TiMoNiAl5 (Pmm2) was studied in r2SCAN-L, where its reflectance at 589 nm equals 46.81 %, its refractive index at 589 nm equals 3.345, its extinction coefficient at 589 nm equals 2.506, its refractive index at 193 nm equals 1.434 and its extinction coefficient at 193 nm equals 3.038. Within r2SCAN+rVV10, SnSi5C2 (Pmm2) is found to have a reflectance at 589 nm of 57.18 %, a refractive index at 589 nm of 3.658, an extinction coefficient at 589 nm of 3.532, a refractive index at 193 nm of 1.037 and an extinction coefficient at 193 nm of 2.620. Within r²SCAN, Fe6CoMn2Ni3 (P4mm) (remark: doubtful) is found to have a reflectance at 589 nm of 63.16 %, a refractive index at 589 nm of 3.039, an extinction coefficient at 589 nm of 4.085, a refractive index at 193 nm of 1.015 and an extinction coefficient at 193 nm of 2.007. Ti2Ru6C (Fm-3m) was studied in PBEsol, where its reflectance at 589 nm equals 62.21 % and its refractive index at 193 nm equals 1.316. Within HSE06+BSE, monoclinic CaGe2O5 (at a pressure of 4 GPa) is found to have a reflectance at 589 nm of 10.39 % and a refractive index at 589 nm of 1.951. ZnO (P3m1) ((0001) plane strained biaxially by +3.6%) was studied in HSE06, where its reflectance at 589 nm equals 12.15 %, its refractive index at 589 nm equals 2.070, its extinction coefficient at 589 nm equals 0.001, its refractive index at 193 nm equals 1.907 and its extinction coefficient at 193 nm equals 0.373. In the lab, unstrained ZnO (wurtzite, P63mc) shows a refractive index of 2 (300 K). Within r²SCAN, CrMn3Ni2 (Amm2) (+0.8% biaxial strain in the (001) plane) is found to have a reflectance at 589 nm of 71.80 %, a refractive index at 589 nm of 3.880, an extinction coefficient at 589 nm of 5.588, a refractive index at 193 nm of 0.878 and an extinction coefficient at 193 nm of 2.199. TaCo3 (I4/mmm) was studied in PBEsol, where its reflectance at 589 nm equals 61.85 %, its refractive index at 589 nm equals 4.662, its extinction coefficient at 589 nm equals 4.102, its refractive index at 193 nm equals 1.133 and its extinction coefficient at 193 nm equals 2.562. Within MGGAC, Ru2Pd3Pt3 (C222) is found to have a reflectance at 589 nm of 75.93 %, a refractive index at 589 nm of 2.736, an extinction coefficient at 589 nm of 5.614, a refractive index at 193 nm of 0.955 and an extinction coefficient at 193 nm of 1.787. Within r²SCAN, ordered Ta0.5Nb0.5Rh3 (P4/mmm) (biaxially strained by -4.5% in the (001) plane, cell otherwise fixed) is found to have a reflectance at 589 nm of 61.41 %, a refractive index at 589 nm of 5.336, an extinction coefficient at 589 nm of 3.895, a refractive index at 193 nm of 0.854 and an extinction coefficient at 193 nm of 2.829. Si5C3 (P-4m2) was studied in TPSS, where its reflectance at 589 nm equals 25.76 %, its refractive index at 589 nm equals 2.765, its extinction coefficient at 589 nm equals 0.850, its refractive index at 193 nm equals 1.571 and its extinction coefficient at 193 nm equals 2.611. Within PBEsol, Ti5Ir4Al (P4/mmm) is found to have a reflectance at 589 nm of 48.52 %, a refractive index at 589 nm of 3.856, an extinction coefficient at 589 nm of 2.526, a refractive index at 193 nm of 1.296, an extinction coefficient at 193 nm of 2.484 and a lowest optical phonon at the zone centre (negative if imaginary) of 55.58 cm⁻¹. Zr4PbCdC2 (P-6m2) was studied in MS-B86bl, where its reflectance at 589 nm equals 49.16 %, its refractive index at 589 nm equals 2.829, its extinction coefficient at 589 nm equals 2.756, its refractive index at 193 nm equals 1.827 and its extinction coefficient at 193 nm equals 2.404. Within v2-sregTM, HfZr2Pd4As4 (Pm) is found to have a reflectance at 589 nm of 51.65 %, a refractive index at 589 nm of 3.695, an extinction coefficient at 589 nm of 2.920, a refractive index at 193 nm of 1.910 and an extinction coefficient at 193 nm of 1.989. Within r²SCAN, BaYPdNiO5 (P4mm) is found to have a reflectance at 589 nm of 39.64 %, a refractive index at 589 nm of 1.840, an extinction coefficient at 589 nm of 2.032, a refractive index at 193 nm of 2.027 and an extinction coefficient at 193 nm of 0.740. TaFeGa5 (P4/mmm) was studied in optPBE-vdW, where its reflectance at 589 nm equals 52.67 %, its refractive index at 589 nm equals 3.333, its extinction coefficient at 589 nm equals 3.065, its refractive index at 193 nm equals 1.185 and its extinction coefficient at 193 nm equals 3.029. Within PBEsol, BeHg3SeTe3 (Amm2) (at 1 GPa) is found to have a reflectance at 589 nm of 38.01 %, a refractive index at 589 nm of 3.483, an extinction coefficient at 589 nm of 1.542, a refractive index at 193 nm of 1.480 and an extinction coefficient at 193 nm of 2.201. Nb8AlCr3Mo4 (Pm-3m) (lattice fixed to that of Nb8Ta3AlMo4) was studied in PBEsol, where its reflectance at 589 nm equals 61.09 %, its refractive index at 589 nm equals 4.217, its extinction coefficient at 589 nm equals 4.017, its refractive index at 193 nm equals 0.836 and its extinction coefficient at 193 nm equals 2.587. Pt4Ag3Sn (I4/mmm) was studied in r2SCAN+rVV10, where its reflectance at 589 nm equals 58.25 %, its refractive index at 589 nm equals 2.408, its extinction coefficient at 589 nm equals 3.385, its refractive index at 193 nm equals 1.530 and its extinction coefficient at 193 nm equals 1.661. In2O3 (P6_3mc) (at a pressure of 12 GPa) was studied in r²SCAN, where its reflectance at 589 nm equals 17.57 %, its refractive index at 589 nm equals 2.321, its extinction coefficient at 589 nm equals 0.484, its refractive index at 193 nm equals 2.005 and its extinction coefficient at 193 nm equals 0.813. In experiments on In2O3 (cubic, Tl2O3 type, Ia-3) at ambient pressure, the refractive index is 2.08 (at 589.3 nm). NbWPd8 (P4/m) was studied in r²SCAN, where its reflectance at 589 nm equals 61.97 %, its extinction coefficient at 589 nm equals 4.116, its refractive index at 193 nm equals 0.872 and its extinction coefficient at 193 nm equals 2.089. Within PBEsol, BaIrPb (P4/nmm) (at a pressure of 2 GPa) is found to have a reflectance at 589 nm of 48.78 %, a refractive index at 589 nm of 2.715, an extinction coefficient at 589 nm of 2.720, a refractive index at 193 nm of 1.357 and an extinction coefficient at 193 nm of 2.077. Within PBEsol, BaLuMn2O6 (P4/mmm) is found to have a reflectance at 589 nm of 15.72 %, a refractive index at 589 nm of 2.009, an extinction coefficient at 589 nm of 0.693, a refractive index at 193 nm of 2.215, an extinction coefficient at 193 nm of 1.073 and a lowest optical phonon at the zone centre (negative if imaginary) of -109.0 cm⁻¹. Within r²SCAN, IrAlO4 (I4_1md) (at a pressure of 5 GPa) is found to have a reflectance at 589 nm of 27.11 %, a refractive index at 589 nm of 2.272, an extinction coefficient at 589 nm of 1.328, a refractive index at 193 nm of 2.341 and an extinction coefficient at 193 nm of 0.892.